Calculated properties

- WC-type NbN (P-6m2), (11-20) surface, 4.4 Å film: DFT-PBEsol density of states within about 0.2 eV of the Fermi level 0.892 states/eV per atom
- CuAuTi₂(110) surface (P4mm, tetragonal), 9.0 Å film: DFT-r2SCAN density of states within about 0.2 eV of the Fermi level 0.741 states/eV per atom